Compound  Case  Theory  Remark  Solution energy (taking up bixbyite Lu2O3 and giving off monoclinic HfO2) [eV per Lu]  Size of the change in the vacuum-level discontinuity caused by doping [eV]
unsupported (-111) nanosheet comprising 6 cationic layers of m-HfO$_{2}$ (P21/c)  bare, doped with 2 Lu for Hf and 1 O vacancy per 44 Å² cell, dopants in the middle layers  LDA on r2SCAN+rVV10 geometries  not checked against measurements  0.748  0.09